[GGA-PBE] hexagonal PuPdSn (No. 189): crystallographic density Dx = 11.41 g cm⁻³, decomposition energy (negative if stable) = 17 meV atom⁻¹, cohesive energy = 4.01 eV per atom, D(EF) = 2.74 per eV per atom
[GGA-PBE] CaCO3 (P321): crystallographic density Dx = 2.61 g cm⁻³, decomposition energy (negative if stable) = 7 meV atom⁻¹, cohesive energy = 6.10 eV per atom [measured: CaCO3 (R-3c): cohesive energy 2849.3 kJ/mol, or 5.9062 eV per atom (298.15 K, enthalpy of atomisation at 298 K); CaCO3 (trigonal (marble), R-3c): density 2.71 g/cm³]